Simulation summary

| formula | system | functional | remark | electron affinity E(optimized neutral) − E(optimized anion) [eV] |
|---|---|---|---|---|
| gaseous SnH2(OiPr) | name: dihydrido(isopropoxo)tin | ωB97M-V//ωB97X-D3(BJ) | not checked against measurements | 2.21 |
| gaseous Ru(acac)(CO) | name: (acetylacetonato)(carbonyl)ruthenium | r2SCAN-D4//ωB97X-D3(BJ) | not checked against measurements; a ground state's spin is unsure | 1.30 |